Crystal & System & Theory & Remark & Shortest bond length Hf-O [Å] & Longest bond length Hf-O [Å] & Bond length Hf-F [Å] & Bond length Hf-Ru (to the adsorbate) [Å] \\
\hline
F-terminated amorphous HfO$_2$ (6.7 F nm⁻²) & surface Hf atom (bonded to 5 O and F, and to Ru of the adsorbate; 3.3 Å below the adsorbate-free surface's top heavy atom) beside intact adsorbed RuCp2, adsorbed at an areal density of 0.84/nm² & r²SCAN+rVV10 & one small patch, and a learned potential made the glass; the surface is metastable, as it has a lower form & 1.97 & 2.59 & 2.13 & 3.57 \\